Computed values

We ran HSE06 on Fe on Ga's site next to Zn on Ga's site in beta-Ga2O3 (C2/m) (charge -1, spin 5/2, on the Ga site with 4 O at a mean 1.84 Å and the Ga site with 6 O at a mean 2.00 Å, about C1 symmetry, nucleus: O with 3 Ga at 1.85 to 2.09 Å and 1 Fe at 2.15 Å, 2.15 Å from the atom with the most spin) and found that its p-projected spin magnetization within the atom's PAW sphere is 0.052 electrons.

When the nearest metal to an H on metal at an O vacancy holding one H (charge -1; with two electrons trapped on metals) in a-InGaZnO (In:Ga:Zn = 1:2:1) is calculated with r²SCAN ΔSCF (remark: not checked against measurements; a learned potential made the glass; some sites may ionize in a larger cell; most sites are probably less stable than at charge +1), the 1-standard-deviation spread of the In 3d XPS chemical shift over the 4 sites at which that atom is indium is 0.09 eV.

When the band of the symmetric Ge-H stretch of GeH2 bonded to Ge and Si (one mode per cell) at the reacting site after the step Ge2H6(g) → Ge2H5* + H* (at the two atoms of one dimer (bare Si and bare Si)) on otherwise H-covered Si(001)-2×1 (2.4 nm² cell) is calculated with r²SCAN+rVV10 (remark: not checked against measurements; the product may have lower forms), the IR band intensity per simulation cell (electric field along the surface normal) is 2.8 km/mol.

When Ga on the C site in 3C-SiC (F-43m, No. 216) (charge +1, 2 unpaired electrons, no free-carrier scattering) is calculated with r²SCAN + T-matrix and Boltzmann transport (remark: this method missed its lab check on dopants that give free carriers; the defect's scattering is probably a little low; leaves out scattering by the defect's spin or reorientation; may not be converged in the phonon mesh; rough, as it's largely extrapolated to long waves; rough, as its electronic state depends on the k-points), the lattice thermal conductivity κL (300 K, 1e21 defects/cm³) is 57.4 W/m-K.

When Zn on the Ta site in TaN (P-6m2, No. 187) (rich limits set by the pure elements or spontaneous vacancies, ignoring other compounds) is calculated with optB86b-vdW on r²SCAN geometries (remark: not checked against measurements), the Zn impurity formation energy in the Ta-rich limit, referenced to bulk Zn is 4.07 eV and the Zn impurity formation energy in the N-rich limit, referenced to bulk Zn is 1.41 eV.

When the gas-phase ligand exchange AlHCl2 + AlH3 → 2 AlH2Cl is calculated with collision theory for hard spheres 5 Å across (remark: not checked against measurements; no saddle was found, and the real rate may be far lower), the log10 of an upper limit on the rate constant (cm³ molecule⁻¹ s⁻¹) at 100 °C in the high-pressure limit is -9.4, the log10 of an upper limit on the rate constant (cm³ molecule⁻¹ s⁻¹) at 200 °C in the high-pressure limit is -9.3, the log10 of an upper limit on the rate constant (cm³ molecule⁻¹ s⁻¹) at 300 °C in the high-pressure limit is -9.3 and the log10 of an upper limit on the rate constant (cm³ molecule⁻¹ s⁻¹) at 400 °C in the high-pressure limit is -9.3.

We ran LDA on rutile TiO2 with 1 Lu for Ti and 1 Ta for Ti in 16 formula units (lowest arrangement found, stress-free, space group Cm, the ideal rutile cell's axes a ≤ b, single domain at 0 K and fixed strain) (remark: the same calculation in r2SCAN+rVV10 missed its lab check; the rutile cell can't hold a distortion that may lower it; functionals disagree on how polar it is; the cell is polar, so this may be a frozen ferroelectric's response; undoped rutile TiO2 comes out much too soft) and found that its minimum principal static relative permittivity is 214, its second-largest principal static dielectric constant is 328 and its largest principal static dielectric constant is 1180.

When Ru randomly substituted for Ta in Ta (Im-3m, No. 229) (3.0 per 100 lattice sites) is calculated with PBEsol, the ρ is 17.1 g/cm³ and the volume change relative to the perfect crystal with the same number of lattice sites (uncertainty at least 0.5 percentage points) is -0.8 %.

We ran transition-state theory with Eckart tunneling on r²SCAN-D4//ωB97X-D3(BJ) on the gas-phase ligand exchange Co(Me-amd)2 + BH3 → CoH(Me-amd) + BH2N(C(CH3)(NCH3))(CH3) (Me-amd: N,N'-dimethylacetamidinate) (remark: not checked against measurements; in ωB97M-V at 300 °C it's limited by collisions, so only an upper bound; a far lower saddle may exist; overstated, as the saddle lies below the reactants; the pair may be trapped as a complex; a second search found a slower path, over a saddle) and found that its log10 of the high-pressure-limit rate constant (cm³ molecule⁻¹ s⁻¹) at 100 °C is -9.2, its log10 of the high-pressure-limit rate constant (cm³ molecule⁻¹ s⁻¹) at 200 °C is -9.2, its log10 of the high-pressure-limit rate constant (cm³ molecule⁻¹ s⁻¹) at 300 °C is -9.1 and its log10 of the high-pressure-limit rate constant (cm³ molecule⁻¹ s⁻¹) at 400 °C is -9.1.

When Al(CH2CHCH2) adsorbed on Al-terminated Ni2Al3(10-11) is calculated with rev-vdW-DF2, the Bader net charge Q_ads is -1.08 e, the adsorption-induced work function shift Δφ for a surface area of 1.21 nm² per adsorbate is 0.22 eV and the highest harmonic vibrational frequency of the adsorbate is 3012 cm-1.

We ran rev-vdW-DF2 on solid C3H6AsN (SMILES C[As](C)C#N) (molecular crystal, space group P-1, 2 formula units per primitive cell) and found that its ⟨As–C⟩ is 1.983 angstrom, its shortest As···N contact between neighbouring molecules is 3.06 angstrom, its shortest N···H contact between neighbouring molecules is 2.65 angstrom and its closest intermolecular As···As contact is 3.61 angstrom.

When the recoil ejection of Cu from the surface of clean Cu(110) + 11.2 Cl/nm² (kick along the outward normal to the Cu atom, which has 3 Cu-Cu and 3 Cu-Cl bonds to the surface and lies 0.84 Å below the highest atom, 0.72 nm² cell at 0 K, one trajectory after a recoil of 4.862 eV, the departing fragment being the kicked atoms with any ligands that hung on them, less any that have broken away) is calculated with r²SCAN molecular dynamics, the spin moment integrated in the departing fragment's atomic spheres at 155.77 fs is 0.00 μB, the spin moment integrated in the departing fragment's atomic spheres at 200.43 fs is 0.00 μB and the spin moment integrated in the departing fragment's atomic spheres at 262.94 fs is 0.00 μB.